Simulation summary

crystal & symmetry & theory & result \\
\hline
Ba3Mg3Sb2AsH3 & R3 & r2SCAN+D3(BJ) & CBM effective mass 0.38 mₑ \\
K₂ThSb₂ & P-3m1 & PET-OMat-S (machine-learned potential) & lowest optical-branch frequency at the BZ center (negative for an imaginary mode) 77.94 cm^-1 \\